Simulation summary

With r2SCAN, we obtain for Fe11Ni2Co2Pt [No. 123] (middle pair) a DOS near EF (about ±0.4 eV) of 0.692 states/eV per atom, a spin polarisation of the electronic states near the Fermi level of -60.29 %, a net spin magnetisation per cell of 37.82 μ_B, a maximum site-projected spin moment of 3.094 μ_B and a pair binding energy (negative = bound) of 0.180 eV. Calculations on Ti2CoGa (110) [No. 123] (9.8 Å film) with AM05 (remark: doubtful: it includes the strain energy of another functional's geometry) yield a surface formation energy of 1.94 J/m². Calculations on Zr6MnInBi [P-6] with PBEsol yield a DOS near EF (about ±0.4 eV) of 1.052 states/eV per atom and an E_mix (ref. Zr6MnIn2 and Zr6MnBi2, both P-62m) of 3.239 meV per atom. Calculations on TiS [P63/mmc] with HISS yield a DOS near EF (about ±0.4 eV) of 0.398 states/eV per atom.